Computed values

We ran DFT-HSE06 on Ti6In2O [Fm-3m] (remark: doubtful: it includes the strain energy of another functional's geometry) and found that its energy relative to the P-3m1 structure is 19.24 meV/atom. When ZnAs2 [I4122] is calculated with PBEsol+D3(BJ) (remark: doubtful: it includes the strain energy of another functional's geometry), the energy relative to the P-3m1 structure is -80.54 meV/atom. We ran MS0 on nickel dioxide (NiO2) [No. 225] (remark: doubtful: it includes the strain energy of another functional's geometry) and found that its energy relative to the P-3m1 structure is 709.1 meV/atom. We ran rev-vdW-DF2 on magnesium telluride (MgTe) [No. 216] and found that its energy relative to the P-3m1 structure is -63.32 meV/atom. We ran LAK on CuTiB [No. 166] (remark: doubtful: it includes the strain energy of another functional's geometry) and found that its energy relative to the P-3m1 structure is 13.82 meV/atom. When Sr3As2 [Fdd2] is calculated with optB86b-vdW (remark: doubtful: it includes the strain energy of another functional's geometry), the energy relative to the P-3m1 structure is 93.99 meV/atom. We ran RPA@r²SCAN on Ag2SrTe2 [No. 139] and found that its energy relative to the P-3m1 structure is 61.45 meV/atom. When In2Au3 [No. 166] is calculated with PET-MAD-S 1.6 (machine-learned potential) (remark: doubtful: it relaxed to a cell whose proportions differ from the given one's by over 8%), the energy relative to the P-3m1 structure is 53.41 meV/atom.